First-principles data

DFT (r2SCAN) predicts that orthorhombic LiAlSe2 [No. 33] has an E_f of -1.26 eV per atom. DFT (r2SCAN) predicts that a (1 1 -1)-oriented surface of triclinic Ba24FeZr5O36 [No. 1] has a surface formation energy of 0.72 J m-2. r2SCAN+rVV10 predicts that monoclinic AuGa3(NO2)4(NO3)16 [No. 5] has a rigidity modulus of 8 GPa and an E of 20 GPa. r2SCAN+rVV10 gives monoclinic La3FeBr3 [No. 11] a total magnetic moment per atom of 0.00 μ_B/atom. hybrid DFT (HSE06) gives monoclinic La24ScTi7O48 [No. 8] a density of 5.80 g/cm^3 and an E_compound − E_competing phases of 67 meV atom⁻¹. DFT (r2SCAN) gives fluorite-type SrF2 a density of 4.30 g/cm^3 and a cohesive energy (E_coh) of 5.42 eV per atom. Experiment gives it a density of 4.24 g/cm³ (theoretical full density) and a cohesive energy of 5.28 eV per atom (heats of formation). DFT (r2SCAN) gives orthorhombic Dy4RuTe [No. 62] an average volume per atom of 26.1 Å^3/atom. hybrid DFT (HSE06) predicts that orthorhombic BaTa6O16 [No. 38] has a calculated smallest direct band-gap energy E_g,dir of 4.49 eV, a calculated band gap with SOC of 3.75 eV, a density of 8.17 g/cm^3 and an E_compound − E_competing phases of 7 meV atom⁻¹.